Simulation summary

According to r2SCAN, orthorhombic WZr3N6 (Iba2) has a density ρ of 7.10 g/cm^3, a formation energy with respect to competing phases of 20 meV per atom and a cohesive energy of 6.77 eV atom⁻¹.
According to r2SCAN+DMFT at 300 K with a fixed double counting, NbMn2 (P63/mmc) (double counting: fixed, kelvin: 300) has a relative DMFT spectral weight of the magnetic ions at the poorer gap edge (taken as 0 for no gap or a gap set by a wide band) of 0.00 %.
According to r2SCAN, tetragonal BeCu2GeTe4 (I-4) (remark: no self-trapped carrier was found) has a stabilisation energy of the self-trapped hole relative to the delocalised hole of 0.00 eV.
At the PBEsol level, L12 Pt3Fe shows a density ρ of 18.62 g/cm^3, a formation energy with respect to competing phases of -26 meV per atom and a total density of states (TDOS) at EF of 0.85 per eV per atom. Experiment gives it a density of 18.42 g/cm³ (isoferroplatinum, calculated from X-ray cell).
According to r2SCAN+rVV10, triclinic ReZn3Hg8Te12 (P1) has a density ρ of 7.50 g/cm^3, a formation energy with respect to competing phases of 137 meV per atom, a cohesive energy of 2.16 eV atom⁻¹ and a total density of states (TDOS) at EF of 0.14 per eV per atom.
According to the study of a defect (r2SCAN, against HSE06's band edges), the point defect Co_Al in corundum (Al2O3) has a defect formation energy for a midgap Fermi level, minimized over the allowed atomic chemical potentials of 0.34 eV.
At the the study of a defect (r2SCAN+rVV10, against HSE06's band edges) level, the point defect Na_i in orthorhombic Hg2MgS3 (Imm2) shows a defect formation energy for a midgap Fermi level, minimized over the allowed atomic chemical potentials of 0.30 eV and an interstitial formation energy at mid-gap (elemental reference) of -1.53 eV.
According to the study of a molecule's splitting in DFT (r2SCAN, on a path from the gas that only a learned potential relaxed), the (10-10) surface plane of hexagonal AlSc4N3 (P6_3/mmc) (remark: on (10−10)) has a dissociative adsorption barrier of gas-phase H2 (r2SCAN) of 0 eV.